{"formula": "AgLa4MgPb2", "sg": "P4/mmm", "case": "3 + 3 superlattice", "xc": "OFR2", "remark": "doubtful: it includes the strain energy of another functional's geometry", "formation energy [eV/atom]": -0.45}
{"formula": "BaEuGeSi3Zn4", "sg": "Amm2", "case": "1 + 1 superlattice", "xc": "PBEsol", "volume [Å³/atom]": 19.0}
{"formula": "AgPtB", "sg": "P-3m1", "case": "4 + 4 superlattice", "xc": "vdW-DF3-opt1", "volume [Å³/atom]": 13.2}
{"formula": "cadmium cyanamide", "sg": "R-3m", "xc": "LDA", "electron effective mass [m_e]": 0.70}
{"formula": "CdI2-type zirconium ditelluride", "xc": "r2SCAN+D3(BJ)", "volume [Å³/atom]": 30.7}
{"formula": "Cd2Mg4S2SeTe3", "sg": "Cm", "xc": "optB88-vdW", "hole mass (harmonic mean over directions) [m_e]": 0.348}
{"formula": "SeTe2", "case": "two-dimensional structure, two layers, parallel, Te over Te", "xc": "r2SCAN+D3(BJ)", "remark": "doubtful: a label or description may not fit the structure that was computed", "ionization potential [eV]": 5.86}
{"formula": "Al2CuLiS4", "sg": "I-4", "xc": "PBEsol", "formation energy [eV/atom]": -1.06}
{"formula": "BaO4Sr", "sg": "C2/m", "case": "1 + 1 superlattice", "xc": "r2SCAN", "hole mass (harmonic mean over directions) [m_e]": 2.973}
{"formula": "CoIr3", "sg": "I4/mmm", "xc": "HSE06", "calculated band gap [eV]": 0.00}
{"formula": "Ni2PdPtSi2", "sg": "P21/m", "case": "2 + 2 superlattice", "xc": "r2SCAN", "reflectance at 589 nm [%]": 53.68, "refractive index at 589 nm": 3.098, "extinction coefficient at 589 nm": 3.155, "refractive index at 193 nm": 1.787, "extinction coefficient at 193 nm": 1.936}
{"formula": "Au2BiIn", "sg": "Amm2", "xc": "PBEsol", "formation energy [eV/atom]": -0.13}